Simulation summary

According to r²SCAN, Zn<sub>2</sub>Ti<sub>3</sub>O [P4<sub>1</sub>32] has a Zn quadrupolar coupling constant C<sub>Q</sub> (absolute value) of 8.47 MHz, a highest Zn NQR frequency of 2.54 MHz, a principal EFG component V<sub>zz</sub> at the O site of 0.98 ×10²¹ V/m², a η of the EFG at O of 0.00, an O quadrupolar coupling constant C<sub>Q</sub> (absolute value) of 0.604 MHz and a highest O NQR frequency of 0.181 MHz.
At the r²SCAN level, Ni<sub>3</sub>CaB<sub>2</sub> [P6<sub>4</sub>22] shows a B quadrupolar coupling constant C<sub>Q</sub> (absolute value) of 0.574 MHz and a highest B NQR frequency of 0.291 MHz.